First-principles data

TiO2-terminated (001) surface of tetragonal SrTiO3, bare before adsorbing 9.9 HCl per nm², removal of one surface atom as TiCl4(g), 1.21 nm² supercell
functional: RPBE//r2SCAN+rVV10
remark: not checked against measurements; a rebuilt layer, which a real surface needn't reach; an upper bound
energy of removal at the most favourable site found, using surface ligands where any are needed: 1.06 eV